According to HSE, interstitial Al in zinc-blende InAs (F-43m) (charge +3) has a distance from Al to As (the 4 nearest As) of 2.54 Å, a stretching force constant between Al and As (the 4 nearest As) of 3.0 eV/Å², a distance from Al to In (the 6 nearest In) of 3.22 Å and a stretching force constant between Al and In (the 6 nearest In) of 1.7 eV/Å².